{"formula": "Ge(110):H (1 H per top Ge)", "case": "etch step (*Ge)(*GeH)2GeF + HF(g) + HF(g) → (*GeH)2GeF2 + *GeH + HF(g) (HF breaking the Ge-Ge back bond, with a second HF as the proton's relay), 1.36 nm² cell", "xc": "r2SCAN+rVV10", "length of the new Ge-F bond in the product [Å]": 1.75, "length of the new Ge-H bond in the product [Å]": 1.54}